First-principles data

cubic ScY₃O (space group Pm3̄m) by DFT-PBEsol -> heat of formation -1.18 eV atom⁻¹
cubic AlPdRhZr (space group F4̄3m) by DFT (r2SCAN) -> heat of formation -0.90 eV atom⁻¹